compound & space group & case & theory & remark & result \\
\hline
α-cristobalite SiO2(101) with 4.9 single silanols per nm² & - & band of the Zr-O stretch of OH bonded to Zr (mixed with the bend of OH bonded to Zr; 2 modes per cell) at the reacting site before the step Zr-O-H* + HfCl4 → Zr-O-HfCl3* + HCl (earlier: ZrCl4 binds at O-H and loses Cl as HCl, then H2O replaces the grafted group's Cl with OH, releasing HCl (three times)), 1.6 nm² cell & r²SCAN+rVV10 & not checked against measurements; less sure, as it couples to atoms that were held & infrared intensity I$_⊥$ (per cell, field perpendicular to the surface plane) 11 km/mol \\
bare 2×2 adatom–rest-atom reconstructed (111) face of Si & - & C atom (bonded to 3 H and O) of intact adsorbed MeOH, 0.65 nm⁻² coverage & HSE06 ΔSCF on r²SCAN+rVV10 geometries & the real surface's full reconstruction is left out; less sure, as electrons probably drifted into a level that the hole pulls down & binding energy E$_b$ of the carbon 1s level with respect to the vacuum level of the surface without adsorbates (calibrated to one measured line) 292.63 eV \\
bare W(100) & - & one impact of a neutral 25 eV He atom, incident along the normal, on a line that passes 1.86 Å from W at the top and 1.99 Å from W at the top, slab at 0 K & PBEsol molecular dynamics & not checked against measurements; the slab relaxed to another structure in this functional; one trajectory, not a mean & relaxed final depth of the retained He beneath the highest host atom (above = negative) -3.9 Å; distance from the He that stays to the nearest W atom (after relaxing) 4.24 Å; number of original slab bonds still broken between the remaining atoms after relaxation 0.00 \\
amorphous 3:1:1 indium-gallium-zinc oxide & - & In atom (bonded to 5 O; 3.88 Å from the defect) at an O vacancy (charge +2; the missing O was bonded to 1 In, 1 Ga and 1 Zn; nearest metals In at 2.1 Å, Ga at 2.1 Å, Zn at 2.4 Å, In at 3.2 Å and Ga at 3.3 Å) & DFT-r2SCAN & not checked against measurements; a learned potential made the glass; without the cell's charged background, about 0.2 eV higher per unit of positive charge; with the core hole its sign may differ & In 1s BE shift (initial state only) vs. mean In BE of the defect-free film 0.30 eV; initial-state chemical shift of the In 1s XPS binding energy from the same atom's defect-free value 0.05 eV \\
hydroxylated monoclinic ZrO2(-111), with 2.3 terminal OH, 2.3 bridging OH and 2.3 H2O per nm² & - & reaction O-H* + Si2Cl6 → O-Si(SiCl3)Cl2* + HCl (first ligand exchange; SiCl3 = trichlorosilyl), 1.33 nm² cell & HSE06-D3(BJ)//r²SCAN+rVV10 & not checked against measurements & reactant adsorption energy (negative if bound) -0.83 eV; reaction energy from separated reactants to separated products at the most favorable site found -1.26 eV \\
Y_i in amorphous Si$_2$N$_2$O & - & q = +1, E$_F$ = E$_g$/2 above the VBM, average of the lowest-energy sites of all cells & PBEsol on r²SCAN geometries & not checked against measurements; a learned potential made the glass; the guest binds to a flaw of the glass in some cells; the glass settled further in some cells & E$_{sol}$ vs. bulk Y -2.57 eV; solution energy relative to an isolated Y atom -7.19 eV \\
bare In0.5Ga0.5As(110) & - & C atom (bonded to H and 2 C; one of 3 alike) of intact adsorbed pyridine, coverage 0.69 per nm² & r²SCAN on r²SCAN+rVV10 geometries & the alloy is an ordered stand-in & net Bader charge of the carbon atom in the ground state 0.02 e; initial-state C 1s CLS range over like atoms (max − min) 0.27 eV \\
HfO2 & Pca21 & Ti on Hf's site next to interstitial O, charge -1, spin 1/2, about C1 symmetry, nucleus: Hf with 8 O at 2.05 to 2.39 Å, 4.37 Å from the atom with the most spin & r²SCAN on HSE06 geometries & this charge is never the stable one; the electron may be partly the host's own; the isotropic part lacks core polarization & isotropic hyperfine coupling constant of ¹⁷⁷Hf -0.06 MHz; dipolar ¹⁷⁷Hf hyperfine coupling constant T (A∥ = a$_{iso}$ + 2T) 2.44 MHz \\
h-BN-like bulk ZnO (layers kept flat) with 8.33% of the cations replaced by Li and 4.17% of the O atoms removed for charge compensation & - & zero pressure, one Zn$_{44}$Li$_4$O$_{46}$ SQS & r²SCAN+rVV10 & - & effective number of nearest neighbors of Zn 4.3; mean Zn bond length 2.016 Å; effective number of nearest neighbors of Li 3.9; mean Li bond length 1.979 Å; effective number of nearest neighbors of O 4.5; mean O bond length 2.014 Å \\
amorphous 2:3:1 indium-gallium-zinc oxide & - & In atom (with a share of the trapped electrons; neighbours O at 2.10, 2.10 and 2.10 Å; nearest metal In at 2.83 Å; 2.84 Å from the defect) at interstitial H (charge -1; as a hydroxyl; nearest metals In at 2.6 Å, Ga at 2.6 Å, In at 2.7 Å, Ga at 2.8 Å and In at 2.8 Å) & DFT-r2SCAN & a learned potential made the glass; metals trap two of the electrons, and in HSE06 such forms are almost never as stable as charge +1; includes a lasting rearrangement of the glass & increase in s-electron count within the atomic sphere relative to the same atom without the defect 0.11 \\
gaseous cyclohexanone & - & - & G0W0@ωB97X-D3(BJ)//ωB97X-D3(BJ) & - & binding energy of occupied level 1, counted from the highest, with levels of like energy grouped 9.5 eV; binding energy of occupied level 2, counted from the highest, with levels of like energy grouped 11.9 eV; binding energy of occupied level 3, counted from the highest, with levels of like energy grouped 12.2 eV; binding energy of occupied level 4, counted from the highest, with levels of like energy grouped 12.9 eV; binding energy of occupied level 5, counted from the highest, with levels of like energy grouped 13.0 eV; binding energy of occupied level 6, counted from the highest, with levels of like energy grouped 13.9 eV \\
short-circuited Pt(111)/Hf$_{0.5}$Zr$_{0.5}$O$_2$(111)/Pt(111) capacitor with the film in the ferroelectric Pca2_1 phase & - & 6 cation planes thick, ordered alloy, fcc Pt strained to fit the film, abrupt single-domain model, polarization counted from cubic fluorite, with Si in place of all the outermost cations at its top interface, polarized toward the top interface & RPBE on r²SCAN+rVV10 geometries & the same calculation in HSE06 missed its lab check; an electrode reconstructed; rough, as the potential in the film isn't linear & electron injection barrier at the electrode from which the polarization points away 1.99 eV; electron SBH at the interface on the head side of the polarization vector 1.61 eV; hole barrier Φ$_h$ at the interface with negative bound polarization charge 2.09 eV; hole injection barrier at the electrode to which the polarization points 2.47 eV \\
amorphous 2:1:3 indium-gallium-zinc oxide & - & O atom (bonded to 1 Ga and 2 Zn; 3.47 Å from the defect) at interstitial H (charge -1; as H on metal; nearest metals In at 1.9 Å, In at 2.0 Å, In at 3.0 Å, Zn at 3.5 Å and Zn at 3.6 Å) & HSE06 on r²SCAN geometries & such values missed their lab check; a learned potential made the glass; usually not the lowest form at this charge; includes a lasting rearrangement of the glass & ¹⁷O quadrupole coupling constant (C_Q) 4.46 MHz \\
HfZrO4 & Pc & Y on Zr's site next to interstitial H, an ordered alloy, in its lowest form at each charge & DFT-r2SCAN & not checked against measurements & lowest of the three principal elastic dipole components, charge -2, Fermi level pinned to the VBM (positive = lattice dilation) 4.2 eV; middle eigenvalue of the elastic dipole tensor, charge state -2, E$_F$ at the valence band maximum (positive for lattice expansion) 11.0 eV; largest eigenvalue of the defect force-dipole tensor at charge -2, with the Fermi level at the valence band edge (positive when the defect expands the lattice) 22.3 eV \\
Au(111) (clean surface) & - & ordered monolayer of the alcohol C12H26O (R-OH → RO* + ½ H2, R = dodecyl), coverage 3.92 molecules nm⁻², 2 per surface cell & rev-vdW-DF2 & this kind of calculation missed its lab check; such changes were mostly too negative; without the herringbone reconstruction & work function shift ΔΦ on coating -0.76 eV \\
reaction Ir(MeCp)(chd)* → Ir(chd)* + (MeCp)* on Ir(211) precovered with 7.7 NH per nm² & - & 1.82 nm² cell, chd: 1,3-cyclohexadiene & rev-vdW-DF2 & this method missed its lab check on clean surfaces' barriers; the barrier may be far too high, as the path may not begin at the reactant's lowest pose; it binds differently on the clean surface & E$_{TS}$(covered) − E$_{TS}$(clean), both relative to the gas phase 2.92 eV \\
SiHCl$_3$* → SiCl$_3$* + H* on Co/Si-terminated CoSi(100) with 3.4 preadsorbed CO per nm² & - & A = 1.17 nm² & optB88-vdW//rev-vdW-DF2 & the same calculation in rev-vdW-DF2 missed its lab check on clean surfaces' barriers; an earlier saddle may be higher; the clean surface's value is doubtful & E$_{TS}$(covered) − E$_{TS}$(clean), both relative to the gas phase 0.15 eV \\
H atom transfer from adsorbed PH$_3$ to the Al-terminated Ni$_2$Al$_3$(10$\bar{1}$1) surface, leaving PH$_2$* & - & - & optB88-vdW//rev-vdW-DF2 & not checked against measurements & ΔE$_{rxn}$ (species adsorbed separately) -1.18 eV \\
gas-phase abstraction Ti(N(CH3)2)2Cl2 + H → Ti(N(CH3)2)2Cl + HCl & - & - & ωB97X-D3(BJ) & - & length of the reacting Ti–Cl bond in the first reactant 2.23 Å; Mayer's bond order for the reacting titanium-chlorine bond in the first-listed reactant 1.03; Hirshfeld partial charge on the Ti atom of the first reactant 0.45 e \\
In$_2$O$_3$ in the amorphous state & - & O atom (bonded to 4 In; 3.99 Å from the defect) (the lower in coupling of 2 such) at interstitial H (charge -1; as a hydroxyl; nearest metals In at 2.4 Å, In at 2.5 Å, In at 2.7 Å, In at 2.9 Å and In at 2.9 Å) & LAK on r²SCAN geometries & such values missed their lab check; a learned potential made the glass; it may ionize in a larger cell; metals trap two of the electrons, and in HSE06 such forms are almost never as stable as charge +1; includes a lasting rearrangement of the glass & ¹⁷O quadrupole coupling constant (C_Q) 2.13 MHz \\
amorphous indium-zinc oxide (1:5 In:Zn) & - & O atom (bonded to 4 Zn; 3.09 Å from the defect) at an O vacancy holding one H (charge +1; as H on metal; the missing O was bonded to 1 In and 3 Zn; nearest metals Zn at 2.0 Å, Zn at 2.2 Å, In at 2.6 Å, Zn at 2.7 Å and Zn at 3.2 Å) & LAK on r²SCAN geometries & such values missed their lab check; a learned potential made the glass; the sign means little, as η is near 1 & ¹⁷O quadrupole coupling constant (C_Q) 2.35 MHz \\
beta-Si3N4 & P63/m & Rh on Si's site, charge -1, spin 1, about C1 symmetry, nucleus: N with 2 Si at 1.66 Å and 1 Rh at 1.99 Å, 1.99 Å from the atom with the most spin & DFT-HSE06 & - & p contribution to the site's PAW-sphere spin magnetisation 0.074 electrons \\
amorphous 1:3:2 indium-gallium-zinc oxide & - & Zn atom (neighbours O at 1.90, 1.95, 2.00 and 2.03 Å; nearest metal Zn at 2.88 Å; 3.94 Å from the defect) at interstitial H (charge +1; as a hydroxyl; nearest metals Zn at 2.3 Å, Ga at 2.3 Å, Zn at 2.8 Å, Ga at 2.9 Å and Ga at 3.0 Å) & HSE06 on r²SCAN geometries & such values missed their lab check; a learned potential made the glass; includes a lasting rearrangement of the glass & zinc-67 quadrupolar coupling C_Q -25.5 MHz; asymmetry parameter of the nuclear quadrupole interaction 0.16 \\
pristine Si$_{0.5}$Ge$_{0.5}$(100) with buckled dimers in a p(2×2) arrangement & - & Si atom (bonded to 2 H and 2 I) of intact adsorbed SiH2I2, 0.82 nm⁻² coverage & r²SCAN ΔSCF on r²SCAN+rVV10 geometries & not checked against measurements; one random arrangement of the alloy; at best metastable, as a reacted form is lower; less sure, as electrons probably drifted into a level that the hole pulls down & Si 2p3/2 binding energy shift with respect to Si bound to 2 H and 2 I atoms in gaseous SiH$_2$I$_2$ -1.18 eV; final-state component of the Si 2p3/2 CLS vs Si bonded to 2 H and 2 I in SiH$_2$I$_2$(g) -1.98 eV \\